Simulation summary

| Crystal | Space group | Case | Theory | Result |
|---|---|---|---|---|
| SrCrFeP2 | I-4m2 | - | PET-OMat-S (machine-learned potential) | C44 41.40 GPa; polycrystalline Poisson's ratio ν (Hill average) 0.266; isotropic aggregate V_P 5.051 km/s; transverse wave speed c_T in a polycrystalline solid 2.852 km/s; Debye temperature Θ_D from the average sound velocity 363.8 K |
| Si9C7 | R3m | at 1 GPa | r2SCAN+rVV10 | volume change -0.885 % |
| Ag5Al4 | P-1, No. 2 | uniaxial [001] strain of +1.5% | PBEsol | electronic density of states near the Fermi level (within about 0.2 eV) 0.221 states/eV per atom; strain energy per atom 1.473 meV per atom; applied uniaxial stress (σ > 0 for tension) 2.037 GPa |
| LiCuAg2Cl4 | Pmm2 | - | HSE06 | energy relative to the I-42m ordering 0.000 meV per atom |
| zinc metastannate | R32, No. 155 | - | r2SCAN+rVV10 | formation energy -1.8 eV per atom |
| ZrTa2Fe3 | P4/mmm, No. 123 | - | PBEsol | lowest optical phonon frequency at Γ (imaginary shown as negative) 69.21 cm⁻¹ |
| PtNi2Cd4 | R-3m | - | SevenNet-l3i5 (machine-learned potential) | formation energy 0.1 eV per atom |
| CoNi3Cu4 | R3m, No. 160 | - | PBEsol | net magnetization 0.3 μB per atom |
| Hf5Te4 | I4/m, No. 87 | +1% (001) biaxial strain | PBEsol | volume 24 Å³ per atom |
| C6H2Br2N2O | P2_12_12_1, No. 19 | - | r2SCAN+D3(BJ) | hole eff. mass (directional harmonic avg.) 5.354 m_0 |
| Hf4NbMoN6 | Amm2, No. 38 | - | PBEsol | bulk modulus K 297 GPa |
| RuCo2IrRh2Al6 | Pmm2, No. 25 | Pmm2-ordered, unlike-pair fraction 33% | HSE06 | electronic density of states near the Fermi level (within about 0.4 eV) 0.138 states/eV per atom |
| Ba2SnBi2 | Ibam | on the lattice of Ba2ZnBi2 | r²SCAN | average nearest-neighbor distance 3.223 Å; mean distance between the tin site and the 4 closest atoms 3.083 Å |
| ordered Nb0.5Ta1.5C | C2/m, No. 12 | - | PBEsol | formation energy -0.6 eV per atom |
| Ta4Ir5Sb5 | I-4, No. 82 | - | TASK | computed minimum direct band gap 1.842 eV |
| PbB2ZrO6 | R-3, No. 148 | external pressure of 4 GPa | LDA | volume 12 Å³ per atom |
| La3TiAl2O9 | P-3m1 | +3% biaxial strain in the (11-20) plane | r²SCAN | lattice constant a 5.521 Å; lattice parameter c 6.847 Å; volumetric mass density 6.258 g/cm³; average nearest-neighbor distance 2.056 Å; minimum distance from Al to its nearest neighbors 1.883 Å; d_max from Al to its first coordination shell 1.969 Å |
| yttrium oxytungstate | C2/m, No. 12 | - | WC | computed minimum direct band gap 2.231 eV |
| Sc4BiSe3 | Pmmm, No. 47 | - | HSE06 | electronic density of states near the Fermi level (within about 0.2 eV) 0.416 states/eV per atom |
| HfZr2VTe8 | P2/m, No. 10 | - | r2SCAN+D3(BJ) | volume 29 Å³ per atom |
| LaPd2Al2 | P4/nmm, No. 129 | +1% (001) biaxial strain | PET-OMAD-S (machine-learned potential) | strain energy per atom 1.016 meV per atom; mean biaxial stress (tension positive) 0.813 GPa |
| Cs3PSeS2 | Cc, No. 9 | - | PBEsol | formation energy -0.9 eV per atom |
| V2TiReS8 | Pmm2, No. 25 | - | LDA | net magnetization 0.1 μB per atom |
| CsRbCaFeH6 | P3m1 | - | PBEsol | formation energy -0.3 eV per atom |